Simulation summary

According to r2SCAN meta-GGA, BaZn2Sn2O7 in I4/mmm, No. 139 has an electron effective mass of 0.27 m_e.

At the r2SCAN meta-GGA level, Ti2Rh4Zn3 in P-3m1 shows a Re ε_r at 633 nm wavelength of 7.2 and an imaginary permittivity ε″ at 633 nm of 24.